Calculated properties

The (375) surface of CoSi2 (fluorite-type, no reconstruction, stepped surface with (111) terraces ending in a full Si-Co-Si layer, edge termination ranked most stable by PBEsol at the midpoint of the chemical potential range, minimum coordination number 5 (on Si), 1 extra Si atom per period with respect to the crystal and its terraces) was studied in PBEsol (remark: not checked against measurements), where its workfunction equals 5.0 eV.